Calculated properties

ZnTiO3 (R-3), R-3 order with 38% unlike pairs by rigid-ion Morse (force field) → ΔE relative to the R-3 ordered structure (25% unlike pairs) 52.81 meV per atom
Ni3In2 (Fddd) by SevenNet-l3i5 (machine-learned potential) (remark: without LO-TO splitting) → highest phonon wavenumber at q = 0 (without LO–TO splitting) 250 1/cm
TiMnIrRu (P42/mmc) by HSE03 → volume per atom 14.2 Å^3/atom
Zr4TiMg5 (P4/mmm), (001) biaxial strain, ε = -1% by HSE12 → calculated E_gap 0.00 eV
Rb2SnPo2 (Ibam) by TPSS (remark: doubtful: it includes the strain energy of another functional's geometry) → enthalpy of formation -0.61 eV atom⁻¹
tetragonal CHN (I4mm), at 1.5 GPa by HISS → calculated E_gap 8.80 eV
Ag5Se2Cl (C2/m) by HSE06 → volume per atom 22.7 Å^3/atom
CdHg7S6Se2 (P3m1) by PBEsol → volume per atom 26.3 Å^3/atom
TlVBr6 (F-43m) by HSE06 → volume per atom 35.0 Å^3/atom
MgHgSn2Sb4 (I-4) by PET-OMAD-S (machine-learned potential) → lowest zone-center optical phonon frequency (negative if imaginary) 24.66 1/cm
CaMgZn2Al2 (P-3m1) by WC → calculated E_gap 0.00 eV
Tl2SnCl6 (Fm-3m), (001) biaxial strain, ε = -1.5% by LDA → strain energy 1.444 meV per atom, mean in-plane stress σ_∥ (positive = tensile) -0.655 GPa
In2Ge3S3Te3 (R3m) by rVV10 → volume per atom 26.5 Å^3/atom
WRu4NiAl2 (R-3m) by PBEsol → volume per atom 13.3 Å^3/atom
MgCo2Sn (P4/mmm) by r2SCAN → Debye temperature from elastic constants 440.1 K
Fe4PtPdNi2 (Cmmm), 2.5 GPa by PBEsol → magnetic moment per atom 1.60 μ_B/atom